DFT results

monoclinic ordered Mg<sub>0.5</sub>Zn<sub>0.25</sub>Hg<sub>0.25</sub>Se (Cm, No. 8), uniaxial strain ε = -2% along [100] by rSCAN -> calculated min. direct gap 1.543 eV
C7Si (P-4m2) by TM -> calculated min. direct gap 2.273 eV
monoclinic Pb<sub>2</sub>H<sub>7</sub>NS (Cc, No. 9) by HSE -> calculated min. direct gap 2.404 eV, reciprocal of the direction-averaged inverse hole effective mass 0.706 mₑ
NaLiTa2S4 (P-3m1) by TM -> calculated min. direct gap 1.598 eV
La2GeBr2 (P-3m1), +3.38% shear strain between [1-100] and [11-20] by LAK -> calculated min. direct gap 0.580 eV
monoclinic CdAl<sub>2</sub>O<sub>4</sub> (P2<sub>1</sub>/m, No. 11) by HSE -> calculated min. direct gap 4.237 eV
orthorhombic CH<sub>3</sub>GeNO (Pnma, No. 62), pressure: 6 GPa by DD-r2SCANH -> calculated min. direct gap 8.186 eV
cubic Mg<sub>6</sub>TiO<sub>8</sub> (Fm-3m, No. 225) by HSE -> calculated min. direct gap 5.567 eV, median optical transition energy 11.83 eV